Computed values

1. Ge substituting for one Si atom at a depth of 5.1 Å in Si/Ti-terminated Ti5Si3(0001): rev-vdW-DF2 (remark: run without spin, though it may be magnetic) Ge height above the topmost atoms of the clean surface -5.12 Å, deviation of the germanium atom from the regular lattice position 0.02 Å, d_min(Ge–Ti) 2.58 Å, d_min(Ge–Si) 3.02 Å, QTAIM charge of Ge -1.53 e, max. host atom displacement 0.04 Å